DFT results

CH2CNH adsorbed on Al/Cu-terminated η2-CuAl(001) (axes b < c < a) / detailed balance with unit sticking on RPBE//rev-vdW-DF2 (remark: the same calculation in rev-vdW-DF2 missed its lab check on binding energies) / log10(kd/s⁻¹) for desorption at 200 °C -1.9 / log10(kd/s⁻¹) for desorption at 300 °C 1.6 / log10(kd/s⁻¹) for desorption at 400 °C 4.1
CH2CHNCH2 adsorbed on Al-terminated Ni2Al3(10-11) / detailed balance with unit sticking on r2SCAN+rVV10//rev-vdW-DF2 (remark: the same calculation in rev-vdW-DF2 missed its lab check on binding energies) / log10(kd/s⁻¹) for desorption at 200 °C -17.5 / log10(kd/s⁻¹) for desorption at 300 °C -11.2 / log10(kd/s⁻¹) for desorption at 400 °C -6.7